First-principles data

crystal	space group	method	result
V4InC2S	P-6m2	r²SCAN	average Bader volume per V atom 9.1 Å3; average Bader volume per In atom 22.3 Å3; average Bader volume per C atom 11.3 Å3; average Bader volume per S atom 16.4 Å3
Al4FeSr	Pmma, No. 51	r²SCAN	largest sphere-integrated spin magnetic moment 1.64 Bohr magnetons
Br9Cr2NaRb3	P-3m1, No. 164	r²SCAN+U+rVV10	μ0M 0.18 T
C5H3N3OS	C2/c, No. 15	HSE	computed bandgap energy 3.32 eV
CuIrZn2	I4/mmm, No. 139	r²SCAN	resistivity–mean free path product along the worst axis 15.0 ×10⁻¹⁶ Ω m²
CaO6SeV	P-31c, No. 163	r²SCAN	effective mass of electrons in the (001) plane 4.4 mₑ; electron m* (∥ c) 48 mₑ
N2Pu2Te	I4/mmm, No. 139	r²SCAN	Vzz(N) -0.80 ×10²¹ V/m²; ηQ(N) 0.38; abs(CQ) for N 0.397 MHz; highest N NQR frequency 0.336 MHz; Vzz(Te) -3.23 ×10²¹ V/m²; ηQ(Te) 0.33
Pd2RhTe4	C2/m, No. 12	r²SCAN	44 component of the elastic stiffness tensor in Voigt notation 22.7 GPa; 55 component of the elastic stiffness tensor in Voigt notation 29.2 GPa; 66 component of the elastic stiffness tensor in Voigt notation 30.1 GPa; 15 component of the elastic stiffness tensor in Voigt notation -15.5 GPa; 25 component of the elastic stiffness tensor in Voigt notation 2.4 GPa; 35 component of the elastic stiffness tensor in Voigt notation 2.5 GPa
In3Rh2Ti2Zr	Amm2, No. 38	r²SCAN	interband imaginary permittivity ε″ at 0.5 eV 74; interband imaginary permittivity ε″ at 0.75 eV 56; interband imaginary permittivity ε″ at 1 eV 46; interband imaginary permittivity ε″ at 1.25 eV 40; interband imaginary permittivity ε″ at 1.5 eV 35; interband imaginary permittivity ε″ at 2 eV 22
Ag2C2O5	P1, No. 1	r²SCAN	convex hull distance ΔE_hull 80 meV/atom; atomisation energy per atom 4.85 eV/atom; D_calc 4.84 g cm⁻³
MoAs2O7	P21/c	r²SCAN+U+rVV10	electron band mass 2.50 mₑ
CoTi2	I4/mmm, No. 139	r²SCAN	μ0M 0.15 T; spin polarization of the density of states at the Fermi level 5 %
Bi2K2Rb2Zn	R-3m, No. 166	r²SCAN+rVV10	electron density-of-states effective mass 0.21 mₑ; effective density of states in the conduction band at 300 K 2.4e+18 cm⁻³; energy offset of the second conduction band from the first 1.68 eV; hole effective mass 2.3 mₑ; hole density-of-states effective mass 6.1 mₑ; Nv at 300 K 3.8e+20 cm⁻³
Ag4AlLa	Cmmm, No. 65	r²SCAN	bare intraband plasma frequency ħω_p 4.83 eV; lowest principal unscreened plasma frequency 4.13 eV; lowest volume plasmon energy Ep 9.97 eV; plasmonic quality factor −ε1/ε2 at 633 nm 0.87; solar absorptance at zero transmittance 33 %; VLT (10 nm film) 41 %
I12RhTb7	R-3, No. 148	r²SCAN+rVV10	modulus of rigidity 13.6 GPa; elastic modulus (E) 33.2 GPa; Poisson ratio 0.22; D_calc 6.16 g cm⁻³; bulk modulus under hydrostatic loading 19.0 GPa; universal elastic anisotropy index 0.43
Ba4Ga3Rh	Pmm2, No. 25	r²SCAN	450 nm reflectance 49 %; 550 nm reflectance 50 %; 633 nm reflectance 50 %; 650 nm reflectance 49 %